Computed values

Q: What does a dielectric-dependent hybrid + spin-orbit coupling give for the SrZrO3/SrSnO3 interface, pseudomorphic on SrSnO3(001)?
A: The band offset VBM(SrZrO3) − VBM(SrSnO3) is 0.114 eV, the calculated band gap E_g of SrZrO3 is 5.89 eV and the calculated band gap E_g of SrSnO3 is 4.28 eV.